TPSS predicts that Ba2CaMgN8 [C2, no. 5] has a calculated band gap of 0.00 eV.
PBEsol gives ordered Cd0.6Hg0.4Se [R3m, no. 160] ((10-10) in-plane biaxial strain of +1%) an atomic volume of 28.7 Å³ per atom.